Calculated properties

Calculations on Hf₃TiTe₈ [#166] with HSE06 yield a calculated band gap of 0.00 eV. Calculations on MgHf5Pd6 [Immm] with r2SCAN yield a calculated band gap of 0.00 eV.